{"formula": "La2SeF2Cl2", "sg": "R-3m", "case": "+2.4% uniaxial strain along [1-100]", "xc": "r²SCAN+D3(BJ)", "lowest zone-centre optic mode frequency (negative when imaginary) [1/cm]": 54.16}
{"formula": "TaPd2Ni", "sg": "P4/mmm", "case": "-1.2% biaxial strain in the (001) plane", "xc": "r2SCAN meta-GGA", "lowest zone-centre optic mode frequency (negative when imaginary) [1/cm]": 109.7}
{"formula": "monoclinic Mg2Cd2HgSeTe4", "sg": "#8", "case": "-3% biaxial (010) strain at constant perpendicular cell length", "xc": "HSE06 hybrid DFT", "lowest zone-centre optic mode frequency (negative when imaginary) [1/cm]": 21.79}
{"formula": "orthorhombic Ba2CdF6", "sg": "#71", "xc": "SevenNet-0 (machine-learned potential)", "lowest zone-centre optic mode frequency (negative when imaginary) [1/cm]": 37.95}